Crystal  Symmetry  Case  Method  Remark  Largest spin moment on one atom [μB]
RuSrTeO6  P312  P = 10 GPa  optB88-vdW  -  1.445
AlRuCl6  R-3m  +2% axial strain along [0001] at fixed cross-section  HSE  not the ground state  0.875